First-principles data

Within AM05, InAl3N4 in Cm (under uniaxial strain of +3% in the [010] direction) is found to have a computed smallest direct gap of 2.331 eV.